1. SrRuIrAs2 in I-4m2, no. 119, at the lattice parameters of BaRuIrAs2: r²SCAN+SOC density of states within about 0.2 eV of the Fermi level 0.376 states/eV per atom
2. VTe2 (vanadium(IV) telluride) in P-3m1, no. 164: rVV10 density of states within about 0.2 eV of the Fermi level 0.878 states/eV per atom, mean Fermi velocity 1.849 10⁵ m/s, spin polarisation near the Fermi level 73.74 %, largest spin moment on one atom 1.359 μB
3. Si5C in I-4m2, at 5 GPa: r2SCAN meta-GGA density of states within about 0.2 eV of the Fermi level 0.039 states/eV per atom
4. Co3PtN in Pm-3m, no. 221, under biaxial strain of -2% in the (001) plane: HSE06 hybrid DFT density of states within about 0.2 eV of the Fermi level 0.245 states/eV per atom, spin polarisation near the Fermi level -64.65 %, largest spin moment on one atom 2.264 μB, energy relative to the unstrained cell -12.02 meV/atom, mean in-plane stress, positive in tension -6.099 GPa
5. Sn5C in P3m1, no. 156: r²SCAN+SOC density of states within about 0.2 eV of the Fermi level 0.235 states/eV per atom
6. LaAu4In2 in I4/mmm, no. 139: r2SCAN meta-GGA density of states within about 0.2 eV of the Fermi level 0.314 states/eV per atom
7. TiTaSi4 in F222, no. 22: HSE12s density of states within about 0.2 eV of the Fermi level 0.210 states/eV per atom
8. TiNbZn2 in P4/mmm, no. 123, [100] axis strained uniaxially by -1%: SCAN density of states within about 0.2 eV of the Fermi level 0.606 states/eV per atom, mean Fermi velocity 4.274 10⁵ m/s